DFT results

At the r²SCAN+rVV10 level, CaAsI (P2_1/m, monoclinic) shows a reflectance (450 nm) of 36 %, a reflectance (550 nm) of 33 %, a reflectance (633 nm) of 32 % and a reflectance (650 nm) of 32 %.

According to r2SCAN, Fe6Al2B (Fm-3m) has a reflectance (450 nm) of 49 %, a reflectance (550 nm) of 50 %, a reflectance (633 nm) of 57 % and a reflectance (650 nm) of 57 %.

According to r2SCAN, CsCl-type TcTi has a reflectance (450 nm) of 54 %, a reflectance (550 nm) of 49 %, a reflectance (633 nm) of 46 % and a reflectance (650 nm) of 45 %.

According to r2SCAN, In4PtPdY2 (Amm2, orthorhombic) has a reflectance (450 nm) of 52 %, a reflectance (550 nm) of 52 %, a reflectance (633 nm) of 56 % and a reflectance (650 nm) of 57 %.

At the r2SCAN level, Al4Pd8Ca (I4/mmm, tetragonal) shows a reflectance (450 nm) of 53 %, a reflectance (550 nm) of 54 %, a reflectance (633 nm) of 61 % and a reflectance (650 nm) of 63 %.

At the r2SCAN level, Hf5CaN6 (C2/m, monoclinic) shows a reflectance (450 nm) of 50 %, a reflectance (550 nm) of 85 %, a reflectance (633 nm) of 89 % and a reflectance (650 nm) of 90 %.

At the r2SCAN level, Sn5Al2La5 (C2/m, monoclinic) shows a reflectance (450 nm) of 48 %, a reflectance (550 nm) of 49 %, a reflectance (633 nm) of 51 % and a reflectance (650 nm) of 51 %.

At the r2SCAN level, Ag2Mg3La (P6/mmm, hexagonal) shows a reflectance (450 nm) of 64 %, a reflectance (550 nm) of 70 %, a reflectance (633 nm) of 73 % and a reflectance (650 nm) of 74 %.

According to r²SCAN+rVV10, La6GeAs3Cl2 (C2/m, monoclinic) has a reflectance (450 nm) of 30 %, a reflectance (550 nm) of 24 %, a reflectance (633 nm) of 25 % and a reflectance (650 nm) of 25 %.

At the r2SCAN level, CoMnScB2 (I-4m2, tetragonal) shows a reflectance (450 nm) of 52 %, a reflectance (550 nm) of 55 %, a reflectance (633 nm) of 56 % and a reflectance (650 nm) of 57 %.

At the r2SCAN level, La3Pd4Al4 (I-43m) shows a reflectance (450 nm) of 47 %, a reflectance (550 nm) of 53 %, a reflectance (633 nm) of 57 % and a reflectance (650 nm) of 57 %.

According to r2SCAN, Mn2AlC (P63/mmc) has a reflectance (450 nm) of 45 %, a reflectance (550 nm) of 54 %, a reflectance (633 nm) of 52 % and a reflectance (650 nm) of 50 %.

At the r2SCAN level, Au5Ca6Ge (Cmmm, orthorhombic) shows a reflectance (450 nm) of 43 %, a reflectance (550 nm) of 61 %, a reflectance (633 nm) of 72 % and a reflectance (650 nm) of 74 %.

At the r2SCAN level, Sc4C2TeSe (P-6m2, hexagonal) shows a reflectance (450 nm) of 32 %, a reflectance (550 nm) of 43 %, a reflectance (633 nm) of 37 % and a reflectance (650 nm) of 36 %.

At the r2SCAN level, Al3Pt2IrZr3 (P-62m, hexagonal) shows a reflectance (450 nm) of 47 %, a reflectance (550 nm) of 50 %, a reflectance (633 nm) of 52 % and a reflectance (650 nm) of 51 %.

At the r2SCAN level, CuRh3Hf4 (I4/mmm, tetragonal) shows a reflectance (450 nm) of 30 %, a reflectance (550 nm) of 46 %, a reflectance (633 nm) of 56 % and a reflectance (650 nm) of 58 %.